First-principles data

clean β-Ga$_{2}$O$_{3}$(010) slab, Si atom (in F3Si; bonded to 3 F, and to O of the surface) of reacted SiF4 (split into F3Si (on Ga and O) and F (on Ga)), surface coverage 0.73 nm⁻² by r²SCAN+rVV10 (remark: the surface is metastable, as it has a lower form; other products may be lower) -> shortest Si–F bond length 1.56 angstrom, largest bonded Si–F distance 1.63 angstrom, r(Si_ads–O_surf) 1.58 angstrom, perpendicular height above the outermost heavy atom of the adsorbate-free substrate 1.9 angstrom